Simulation summary

Formula; System; Method; Remark; ¹⁷O quadrupolar coupling constant C_Q [MHz]
reduced-density amorphous InGaZnO4 (ρ = 5.24 g cm⁻³); "O atom (bonded to 2 In and 1 Ga; 3.68 Å from the defect) at an O vacancy (charge +2; the missing O was bonded to 3 In and 1 Zn; nearest metals In at 2.4 Å, In at 2.6 Å, Zn at 2.8 Å, In at 3.2 Å and Zn at 3.3 Å)"; HSE06 on r²SCAN geometries; "such values missed their lab check; a learned potential made the glass; includes a lasting rearrangement of the glass"; 5.39